Calculations on Hf3Zr3ReBi2 [P-62m] (pair: Hf Zr) with a learned potential yield a lowest energy to swap two atoms with a machine-learned force field (MLFF-optimized cells, not reoptimized by DFT) of 0.17 eV and a ΔE of the lowest-energy other atomic arrangement vs. the reference crystal by machine-learning force field (minimal cells, or any cell if clearly more stable than the reference, MLFF-relaxed and not DFT-relaxed) of 20 meV/atom.